We ran r2SCAN on an erbium dopant on an yttrium site in cubic Y2O3 (#206) (24d Wyckoff site with 6 oxygen neighbors, average site–O distance 2.28 Å) (remark: this charge state isn't settled; may be far off, from a poor partition) and found that its Q_Bader(Er), q = +2 is 2.14 e and its Q_Bader(Er), q = -1 is 2.09 e. We ran r2SCAN on an erbium dopant on an aluminum site in CuAu-ordered GaAlAs2 (chemically ordered alloy) and found that its Q_Bader(Er), q = 0 is 1.70 e. When an erbium dopant on an antimony site in orthorhombic Sb2Se3 (#62) (Wyckoff 4c, CN = 6 (Se), d_avg = 2.95 Å) is calculated with r2SCAN+rVV10, the Q_Bader(Er), q = +2 is 1.88 e, the Q_Bader(Er), q = 0 is 1.89 e and the Q_Bader(Er), q = -2 is 1.86 e. When an erbium dopant on a silicon site in zincblende GeSi is calculated with r2SCAN, the Q_Bader(Er), q = +1 is 1.52 e, the Q_Bader(Er), q = 0 is 1.56 e and the Q_Bader(Er), q = -1 is 1.59 e. We ran r2SCAN on Er on Zr's site in ZrO2 (Pca21) and found that its Q_Bader(Er), q = +1 is 2.19 e and its Q_Bader(Er), q = -1 is 2.21 e.